Simulation summary

[r2SCAN+rVV10] wurtzite AlN(0001) capacitor with short-circuited Pt(111) electrodes, 8 cation planes thick, fcc Pt strained to fit the film, abrupt single-domain model, with 1 N removed and 1 O added for each outermost cation at its top interface, polarized away from the top interface (remark: not checked against measurements; an electrode reconstructed): P⊥(mid-film)/P⊥(bulk) = 101 %
[r2SCAN+rVV10] short-circuited Mo(110)/ZrO2(001)/Mo(110) capacitor with a polar Pca2_1 film, 10 cation planes thick, bcc Mo strained to fit the film, abrupt single-domain model, polarization counted from cubic fluorite (remark: not checked against measurements): P⊥(mid-film)/P⊥(bulk) = 99 %
[r2SCAN+rVV10] short-circuited W(110)/Hf0.5Zr0.5O2(001)/W(110) capacitor with a polar Pca2_1 film, 8 cation planes thick, ordered alloy, bcc W strained to fit the film, abrupt single-domain model, polarization counted from cubic fluorite, with Sc in place of all the outermost cations and 1/2 O removed for each outermost cation at its top interface, polarized toward the top interface (remark: not checked against measurements; the film became distorted at an interface): P⊥(mid-film)/P⊥(bulk) = 87 %
[r2SCAN+rVV10] FE BaTiO3 (tetragonal, P4mm, (001) orientation) contacted on both sides by VN(001) electrodes shorted together, 16 cation planes thick, ending in TiO2 below and BaO above, rock-salt VN strained to fit the film, abrupt single-domain model, polarized toward the top interface (remark: not checked against measurements; carriers spilled into the film in r2SCAN+rVV10, so barriers and fields reflect a pinned band edge, not the interface): P⊥(mid-film)/P⊥(bulk) = 101 %
[r2SCAN+rVV10] short-circuited ZrB2/wz-Zn0.67Mg0.33O/ZrB2 heterostructure (B-terminated electrodes, all layers (0001)-oriented), 8 cation planes thick, ordered alloy with zigzag chains of the rarer cation, AlB2-type ZrB2 strained to fit the film, abrupt single-domain model (remark: not checked against measurements; carriers spilled into the film in r2SCAN+rVV10, so barriers and fields reflect a pinned band edge, not the interface): P⊥(mid-film)/P⊥(bulk) = 107 %
[r2SCAN+rVV10] a shorted capacitor of polar (Pca21) Hf0.5Zr0.5O2 (111) between Pt(111) electrodes, 6 cation planes thick, ordered alloy, fcc Pt strained to fit the film, abrupt single-domain model, polarization counted from cubic fluorite, with 1/2 N added for each outermost cation at its top interface, polarized away from the top interface (remark: not checked against measurements; an electrode reconstructed): P⊥(mid-film)/P⊥(bulk) = 82 %
[r2SCAN+rVV10] wurtzite Al0.67Sc0.33N(0001) capacitor with short-circuited W(110) electrodes, 8 cation planes thick, ordered alloy with zigzag chains of the rarer cation, bcc W strained to fit the film, abrupt single-domain model, with 2/3 N added for each outermost cation at its top interface, polarized toward the top interface (remark: not checked against measurements): P⊥(mid-film)/P⊥(bulk) = 105 %